First-principles data

When the neutral oxygen self-interstitial in In2Y6CO in Fm-3m, No. 225 (30-atom simulation cell, with respect to the elemental phases) is calculated with HSE06 hybrid DFT (remark: doubtful: it includes the strain energy of another functional's geometry), the formation energy E_f is -3.7 eV.
We ran optB88-vdW on a neutral tin vacancy defect in SnPdS in P213, No. 198 (24-atom simulation cell, with respect to the elemental phases) (remark: doubtful: it includes the strain energy of another functional's geometry) and found that its formation energy E_f is 2.8 eV.
We ran HSE06 hybrid DFT on a neutral zirconium vacancy defect (site 2 of 3) in WTaZr3C5 in Cm, No. 8 (30-atom simulation cell, with respect to the elemental phases) (remark: doubtful: it includes the strain energy of another functional's geometry) and found that its formation energy E_f is 9.6 eV.
When a neutral Sr vacancy in BaSrGe2 in Pmc21 (32-atom cell, from the pure elements) is calculated with r²SCAN+SOC (remark: doubtful: it includes the strain energy of another functional's geometry), the formation energy E_f is 1.9 eV.
We ran DFT (PBEsol) on a neutral Zn vacancy (site 5 of 6) in Zn6S4SeTe in Cm (36-atom cell, from the pure elements) and found that its formation energy E_f is 3.2 eV.
We ran optPBE-vdW on a neutral selenium vacancy defect (6-fold site) in ZrSc6Se8 in I4/mmm, No. 139 (30-atom simulation cell, with respect to the elemental phases) (remark: doubtful) and found that its formation energy E_f is 3.7 eV.
We ran DFT (PBEsol) on a neutral germanium vacancy defect in Zn2BaGeSi in I4mm, No. 107 (25-atom simulation cell, with respect to the elemental phases) and found that its formation energy E_f is 1.8 eV.
We ran DFT (PBEsol) on a neutral phosphorus vacancy defect (next to 3 Ga and 1 In) in Ga5InP3As3 in Pmm2, No. 25 (24-atom simulation cell, with respect to the elemental phases) and found that its formation energy E_f is 2.8 eV.
When a neutral selenium vacancy defect (site 7 of 8) in PtSn2TiSe8 in P3m1, No. 156 (36-atom simulation cell, with respect to the elemental phases) is calculated with BEEF-vdW (remark: doubtful: it includes the strain energy of another functional's geometry), the formation energy E_f is 0.9 eV.
We ran DFT-LDA on a neutral Sc interstitial in Sc5In2Al in I4/mmm (32-atom cell, from the pure elements) (remark: doubtful: it includes the strain energy of another functional's geometry) and found that its formation energy E_f is 0.9 eV.
We ran N12 on neutral antisite zinc on the tin sublattice in SnGa2ZnN4 in I-4, No. 82 (40-atom simulation cell, with respect to the elemental phases) (remark: doubtful: it includes the strain energy of another functional's geometry) and found that its formation energy E_f is 3.0 eV.
When a neutral Bi-on-Te antisite (site 1 of 2) in Sc8Bi3AsTe4 in R-3m (32-atom cell, from the pure elements) is calculated with r²SCAN+SOC (remark: doubtful: it includes the strain energy of another functional's geometry), the formation energy E_f is 1.1 eV.